Simulation summary

compound, symmetry, system, theory, result
Zr2Sn3Se10, "C2/m, no. 12", -, HSE06+D3(BJ), theoretical largest spacing between adjacent energy levels near the Fermi level 1.130 eV; theoretical ε(lowest unoccupied) − ε(highest occupied) 1.130 eV
LuSb5TeO12, "P1, no. 1", -, HSE06+D3, volume per atom 15.0 Å3/atom
bismuth(III) telluride, "Pnma, no. 62", "sheet, layer count 1", rVV10, hole effective mass (harmonic mean over directions) 0.557 m0
Cs2K2OsO4, "C2/m, no. 12", "(010) slab, 12.8 Å slab", HSE06, theoretical band gap 1.34 eV